We ran derived from perturbation theory for the dielectric response (r2SCAN) on AgTaOCl₄ in C2 and found that its largest principal refractive index is 2.13 and its largest principal value of Z*(Ta) is 9.79 e.

When NaInTe2 in R-3m is calculated with derived from perturbation theory for the dielectric response (r2SCAN), the largest principal refractive index is 3.14 and the average Born effective charge of In is 3.59 e.

When NaPb₂SbTe₄ in Cm is calculated with derived from perturbation theory for the dielectric response (r2SCAN), the largest principal refractive index is 4.62 and the average Born effective charge of Sb is 6.68 e.

When λ-Ta2O5 in Pbam is calculated with derived from perturbation theory for the dielectric response (r2SCAN), the largest principal refractive index is 2.49 and the largest principal value of Z*(Ta) is 9.05 e.

We ran derived from perturbation theory for the dielectric response (r2SCAN) on Ba2ZrTe4 in Pbam and found that its largest principal refractive index is 3.12 and its largest principal value of Z*(Zr) is 8.49 e.

We ran derived from perturbation theory for the dielectric response (r2SCAN) on Mo2O6·H2O in Cmc21 and found that its largest principal refractive index is 2.43 and its largest principal value of Z*(Mo) is 10.45 e.

We ran derived from perturbation theory for the dielectric response (r2SCAN) on thallium indium disulfide-III in P6₃/mmc and found that its largest principal refractive index is 3.23 and its average Born effective charge of In is 4.05 e.

When Ba2PdTe in R-3m is calculated with derived from perturbation theory for the dielectric response (r2SCAN), the largest principal refractive index is 2.97 and the average Born effective charge of Pd is -1.75 e.